First-principles data

- gas-phase dissociation MoO2(NMe2)2 → MoO2(NMe2) + NMe2: ωB97M-V//ωB97X-D3(BJ) (remark: not checked against measurements) 0 K bond dissociation energy 3.25 eV
- gas-phase dissociation InCl2(OSiMe3) → InCl(OSiMe3) + Cl: PBE0-D3(BJ)//ωB97X-D3(BJ) (remark: not checked against measurements) 0 K bond dissociation energy 3.69 eV
- gas-phase dissociation P(iPr)Cl2 → P(iPr)Cl + Cl: PBE0-D3(BJ)//ωB97X-D3(BJ) (remark: not checked against measurements) 0 K bond dissociation energy 3.45 eV
- gas-phase dissociation Ta(NtBu)(OH) → Ta(OH) + NtBu: B2GP-PLYP-D3(BJ)//ωB97X-D3(BJ) (remark: not checked against measurements; spin-contaminated) 0 K bond dissociation energy 6.42 eV
- gas-phase dissociation InH2(NMe3) → InH(NMe3) + H: CCSD(T)//ωB97X-D3(BJ) (remark: not checked against measurements) 0 K bond dissociation energy 1.65 eV
- unimolecular gas-phase decomposition of GeH<sub>2</sub>(PH<sub>3</sub>) to GeH<sub>2</sub> + PH<sub>3</sub>: CCSD(T)//ωB97X-D3(BJ) (remark: not checked against measurements) 0 K bond dissociation energy 0.79 eV
- cleavage of the SiF<sub>2</sub>I–H bond in gas-phase SiHF<sub>2</sub>I: r2SCAN-D4//ωB97X-D3(BJ) (remark: not checked against measurements) 0 K bond dissociation energy 3.75 eV
- cleavage of the CFClBr–F bond in gas-phase CF<sub>2</sub>ClBr: B2GP-PLYP-D3(BJ)//ωB97X-D3(BJ) (remark: not checked against measurements) 0 K bond dissociation energy 4.75 eV
- cleavage of the Si(OH)<sub>3</sub>–H bond in gas-phase SiH(OH)<sub>3</sub>: r2SCAN-D4//ωB97X-D3(BJ) (remark: not checked against measurements) 0 K bond dissociation energy 3.89 eV
- gas-phase dissociation BMeI → BI + CH3: B2GP-PLYP-D3(BJ)//ωB97X-D3(BJ) (remark: not checked against measurements) 0 K bond dissociation energy 3.06 eV
- the gas-phase dissociation SbMe2 → SbMe + CH3: ωB97M-V//ωB97X-D3(BJ) (remark: not checked against measurements) 0 K bond dissociation energy 2.29 eV
- gas-phase dissociation SeMe(NHMe) → SeMe + NHMe: r2SCAN-D4//ωB97X-D3(BJ) (remark: not checked against measurements) 0 K bond dissociation energy 2.03 eV
- unimolecular gas-phase decomposition of IrF<sub>3</sub>(NH<sub>2</sub>) to IrF<sub>3</sub> + NH<sub>2</sub>: r2SCAN-D4//ωB97X-D3(BJ) (remark: not checked against measurements) 0 K bond dissociation energy 3.36 eV
- gas-phase dissociation Rh(dmae) → Rh + dmae, dmae: 2-dimethylaminoethoxo: ωB97M-V//ωB97X-D3(BJ) (remark: not checked against measurements; a ground state's spin is unsure; spin-contaminated; an atom's spin-orbit lowering may be too small) 0 K bond dissociation energy 3.41 eV
- the gas-phase dissociation WI → W + I: B2GP-PLYP-D3(BJ)//ωB97X-D3(BJ) (remark: not checked against measurements; includes a large, rough spin-orbit shift; a ground state's spin is unsure) 0 K bond dissociation energy 3.11 eV
- gas-phase dissociation NiCp(allyl) → Ni(allyl) + Cp: r2SCAN-D4//ωB97X-D3(BJ) (remark: not checked against measurements) 0 K bond dissociation energy 4.20 eV
- unimolecular gas-phase decomposition of GeF<sub>3</sub>(NH<sub>2</sub>) to GeF<sub>3</sub> + NH<sub>2</sub>: CCSD(T)//ωB97X-D3(BJ) (remark: not checked against measurements) 0 K bond dissociation energy 3.99 eV
- the gas-phase dissociation InMe2(NMe2) → InMe2 + NMe2: ωB97M-V//ωB97X-D3(BJ) (remark: not checked against measurements) 0 K bond dissociation energy 2.69 eV
- the gas-phase dissociation ZnEt(NEtMe) → ZnEt + NEtMe: PBE0-D3(BJ)//ωB97X-D3(BJ) (remark: not checked against measurements) 0 K bond dissociation energy 2.79 eV
- Sn–SiH<sub>3</sub> bond cleavage in gas-phase Sn(SiH<sub>3</sub>): CCSD(T)//ωB97X-D3(BJ) (remark: not checked against measurements; an atom's spin-orbit lowering may be too small) 0 K bond dissociation energy 2.11 eV
- gas-phase dissociation HfCl2(OiPr) → HfCl2 + OiPr: B2GP-PLYP-D3(BJ)//ωB97X-D3(BJ) (remark: not checked against measurements; spin-contaminated) 0 K bond dissociation energy 5.49 eV
- cleavage of the CF<sub>3</sub>C(O)C(CF<sub>3</sub>)<sub>2</sub>–F bond in gas-phase C<sub>5</sub>F<sub>10</sub>O, parent molecule: perfluoro(3-methyl-2-butanone): B2GP-PLYP-D3(BJ)//ωB97X-D3(BJ) (remark: not checked against measurements) 0 K bond dissociation energy 4.39 eV
- gas-phase dissociation Ir(PMe3) → Ir + PMe3: CCSD(T)//ωB97X-D3(BJ) (remark: not checked against measurements; includes a large, rough spin-orbit shift) 0 K bond dissociation energy 2.84 eV
- unimolecular gas-phase decomposition of C<sub>3</sub>F<sub>3</sub> to CF<sub>2</sub>C + CF, parent molecule: trifluoropropargyl radical: PBE0-D3(BJ)//ωB97X-D3(BJ) (remark: not checked against measurements) 0 K bond dissociation energy 5.76 eV